formula, symmetry, case, functional, typical spacing from one bromine atom to the closest other bromine atom [Å], typical d_NN(Br→Ta) [Å], typical spacing from one tantalum atom to the closest other tantalum atom [Å]
Ta, Im-3m, "randomly placed Br atoms on Ta sites, 3.0 per 100 lattice sites", PBEsol, 4.95, 2.67, 2.80